Calculations on Cl substituting for Ni at the Σ5 (310)[001] symmetric tilt grain boundary in CsCl-type NiAl (one solute atom per 0.78 nm²) with DFT-r2SCAN (remark: not checked against measurements; the solute relaxes over 1 Å off that site) yield an E_seg,min (from a substitutional site in bulk NiAl, negative if bound) of -2.00 eV.

Calculations on substitutional Mn on Al sites at the NiAl(110)/O-terminated α-quartz SiO₂(0001) coincidence interface (substituting on the most open Al site, one solute atom per 1.74 nm², matched at 15:8 surface cells, rotated by 30°, SiO₂ strained by 2.9% and 0.8%) with DFT-r2SCAN (remark: not checked against measurements; an idealized interface, with no sites tried inside the SiO2; the partner has distorted) yield a bulk-to-segregation-site energy difference for the solute, substitutional in bulk NiAl as reference (negative = exothermic segregation) of -0.01 eV.